{"formula": "P21/c ZrO₂ with 3.12% of the cations replaced by Zn, charge-balanced by O vacancies at 1.56% site concentration", "case": "epitaxially strained to the (001) plane of the polar phase at +2% biaxial strain, in its own lowest-energy orientation, single Zr₃₁ZnO₆₃ SQS", "xc": "HSE06 on r²SCAN+rVV10 geometries", "remark": "not checked against measurements", "energy above the polar Pca2_1 film [meV per formula unit]": -96.7}
{"formula": "baddeleyite-type HfO₂", "case": "Zr_Hf-Cuᵢ associate, charge +2, spin 1/2, about C1 symmetry, nucleus: O with 1 Cu at 1.91 Å and 3 Hf at 2.15 to 2.21 Å, 1.91 Å from the atom with the most spin", "xc": "HSE06 hybrid DFT", "¹⁷O A-tensor eigenvalue of smallest magnitude [MHz]": -23.2, "¹⁷O A-tensor eigenvalue of intermediate magnitude [MHz]": -23.5, "¹⁷O principal hyperfine coupling constant (largest in magnitude) [MHz]": -72.1, "core-polarization contribution to the ¹⁷O isotropic hyperfine coupling constant [MHz]": 12.9}
{"formula": "the reaction ZrCp2Cl2(g) + 5 SiHCl3(g) + 5 H2(g) → ZrSi2(s) + 3 SiCl4(g) + 5 C2H4(g) + 5 HCl(g)", "xc": "r²SCAN+rVV10//rev-vdW-DF2", "remark": "this method missed its lab check, putting depositions too far uphill", "ΔE_elec of reaction [eV]": 5.75, "thermodynamic driving force as ΔG of reaction at 200 °C, each gas at 1 bar [eV]": 4.51, "thermodynamic driving force as ΔG of reaction at 300 °C, each gas at 1 bar [eV]": 4.14, "thermodynamic driving force as ΔG of reaction at 400 °C, each gas at 1 bar [eV]": 3.79}
{"formula": "wurtzite AlN", "case": "Sc_Al-V_Al associate, spin state with total moment 1 μB for defect charge -2 and 0 μB for defect charge -3, metastable form of the defect at charge -2", "xc": "DD-r²SCAN", "generalised configuration coordinate offset ΔQ between the -2 and -3 charge states [amu^½ Å]": 1.61, "maximum ionic displacement between the -2 and -3 charge states [Å]": 0.20}